formula & case & theory & remark & result \\
\hline
hydroxylated m-HfO2(-111) with 2.3 terminal OH, 2.3 bridging OH and 2.3 H2O per nm² & N atom (in C6H18N3Zr; bonded to 2 C and Zr; one of 2 alike) of the adsorbed product of the step O-H* + Zr(NMe2)4 → O-Zr(NMe2)3* + HNMe2, coverage 0.76 × 10¹⁴ cm⁻² & r²SCAN ΔSCF on r²SCAN+rVV10 geometries & its lab check passed, but had no case like this; the product may have lower forms & E_B(N 1s) (adsorbate-free surface E_vac = 0, calibrated to one experimental line) 402.51 eV \\
(101)-oriented alpha-cristobalite SiO2 with a silanol number of 4.9 OH/nm2 (all single silanols) & reaction O-SiH2(NMe2)* + H2O → O-SiH2(OH)* + HNMe2 (co-reactant's ligand exchange; following O-H* + SiH2(NMe2)2 → O-SiH2(NMe2)* + HNMe2; the grafted Si is bonded to one O of the surface), periodic cell with a 1.63 nm² cross section & transition-state theory on r²SCAN+rVV10 & this method missed its lab check on barriers & base-10 logarithm of the forward reaction rate constant (s⁻¹) from the adsorbed complex at 300 °C 6.7; base-10 logarithm of the forward reaction rate constant (s⁻¹) from the adsorbed complex at 400 °C 7.3 \\
monoclinic P21/c ZrO2 & ε_xx = ε_yy = -1% referred to the polar phase's (101) plane, this phase's own lowest-energy orientation & r²SCAN & not checked against measurements; the monoclinic phase is strongly distorted & energy relative to the polar o-phase (Pca2_1) film 38.1 meV per formula unit \\